DFT results

Formula	Symmetry	System	Method	Remark	ΔEf [eV/atom]	lab value
BCa3Ir2	No. 15	-	PET-OMat-S (machine-learned potential)	-	-0.43	-
Se4Ti5	No. 87	-	PBEsol	-	-1.14	-
BaSr3Zn2	No. 12	-	r2SCAN	-	-0.12	-
Cd4MgS5	No. 160	-	LDA	doubtful: it includes the strain energy of another functional's geometry	-0.86	-
La3NPBi	P21/m	-	r²SCAN+SOC	doubtful: it includes the strain energy of another functional's geometry	-1.52	-
Ag3FSSe2Te	No. 8	-	HSE06	-	-0.39	-
InSb2Te4	R-3m	sheet, 1 layer	MS-PBEl	doubtful: it includes the strain energy of another functional's geometry	-0.14	-
Ga3In2P5	No. 5	-	PBEsol	-	-0.32	-
Ga3LaN6Y2	No. 5	-	HSE06	-	-1.05	-
Br6Mg2Ni	No. 12	2D form, 1-layer slab	r²SCAN+D3(BJ)	-	-1.50	-
MoTe4Zr	No. 8	-	LDA	doubtful: it includes the strain energy of another functional's geometry	-0.46	-
Bi2Ge2S5	No. 164	2D form, 1-layer slab	HSE06	doubtful: it includes the strain energy of another functional's geometry	-0.23	-
Al2GaInSe2Te2	No. 6	-	r²SCAN+D3(BJ)	-	-0.55	-
Hf3Pd4Ti4Zr	No. 107	-	PET-OMat-S (machine-learned potential)	-	-0.47	-
Al2NbRhRu2	No. 99	-	MACE-MPA-0 (machine-learned potential)	-	-0.66	-
Nb3IrPt2	P4/mmm	-	PBEsol	-	-0.64	-
Hf3O8Si	No. 71	-	SevenNet-l3i5 (machine-learned potential)	-	-3.21	-
BeGeN2	No. 122	-	PET-OMAD-S (machine-learned potential)	-	-0.77	-
GeP	No. 166	-	rVV10	-	0.01	GeP (C2/m): formation enthalpy -21 kJ/mol (298.15 K)
Al3InO6	No. 12	-	r2SCAN	-	-2.76	-
CHf2Mg	No. 166	-	r²SCAN-L	doubtful: it includes the strain energy of another functional's geometry	-0.56	-
Cu2GaAsSe4	I-42m	-	r²SCAN+D3(BJ)+SOC	doubtful: it includes the strain energy of another functional's geometry	-0.24	-
Sn3SiGe4C8	Fmm2	-	r²SCAN+D3(BJ)-ATM	doubtful: it includes the strain energy of another functional's geometry	0.42	-
TiV5Co5Ir	Cm	-	PET-OMat-S (machine-learned potential)	-	-0.19	-